DFT (LDA) predicts that an As-for-Se substitution (site 4 of 4) in Mo2WNbSe8 (P-6m2) (1 out of 24) (remark: doubtful: it includes the strain energy of another functional's geometry) has an energy of substitution of 1.51 eV.
PET-OMat-S (machine-learned potential) predicts that a Bi-for-Si substitution (next to 4 C) in GeSi2C2Sn (P3m1) (1 out of 8) has an energy of substitution of 2.03 eV.
DFT (r2SCAN) gives La substituting for Zr in ZrTiSe4 (P2/m) (under +2.4% of biaxial strain in the (100) plane, 1 in 4) (remark: doubtful: it includes the strain energy of another functional's geometry) an energy of substitution of 0.63 eV.
DFT (r2SCAN) predicts that a Zr-for-Hf substitution in HfTiCN (R3m) (1 out of 7) (remark: doubtful) has an energy of substitution of 0.26 eV.
PET-OMat-S (machine-learned potential) gives a Ga-for-Si substitution (site 3 of 3) in Sn2GeSi5 (Cmm2) (1 out of 20) an energy of substitution of 0.00 eV.
DFT-PBEsol gives a Sn-for-Zr substitution in ZrHfCN (R3m) (1 out of 7) an energy of substitution of 5.79 eV.
PET-OMat-S (machine-learned potential) gives Si substituting for P (site 5 of 5) in LiP5 (Pna21) (1 in 20) an energy of substitution of 1.25 eV.
DFT (r2SCAN) gives a Ga-for-Ge substitution (site 3 of 3) in Pd4GeSi (P-6) (1 out of 6) (remark: doubtful: it includes the strain energy of another functional's geometry) an energy of substitution of -0.37 eV.
DFT (r2SCAN) gives a Cd-for-Au substitution (5-fold site) in Al2Au2Th (Cmme) (1 out of 12) an energy of substitution of 1.67 eV.
DFT (LDA) gives a Sb-for-S substitution in 2H-WS2 (1-in-16 doping, with +2.4% equibiaxial strain parallel to (0001)) (remark: doubtful: it includes the strain energy of another functional's geometry) an energy of substitution of 2.64 eV.
PET-OMAD-S (machine-learned potential) gives a Bi-for-Se substitution (site 4 of 4) in Ta2Hf3S6Se4 (P3m1) (1 out of 12) (remark: doubtful: it includes the strain energy of another functional's geometry) an energy of substitution of 2.33 eV.
DFT-PBEsol predicts that Na substituting for Li in ilmenite-type LiNbO3 (R-3) (1 in 8) (remark: doubtful: it includes the strain energy of another functional's geometry) has an energy of substitution of 0.48 eV.
DFT-PBEsol gives Cd substituting for Mg in MgAg6Zn (P4/mmm) (1 in 4) an energy of substitution of 0.48 eV.
PET-OMat-S (machine-learned potential) predicts that a Ga-for-Sn substitution (site 1 of 2) in Sn2CdBeP4 (I-4) (1 out of 8) has an energy of substitution of -0.26 eV.
DFT-PBE gives an Al-for-Si substitution (next to 2 Si, 4 Ti and 3 Zr) in TiZrSi2 (Pmn21) (1 out of 16) (remark: doubtful: it includes the strain energy of another functional's geometry) an energy of substitution of 0.71 eV.
PET-OMat-S (machine-learned potential) predicts that a B-for-N substitution in NbTaN2 (P-6) (1 out of 18) has an energy of substitution of 2.68 eV.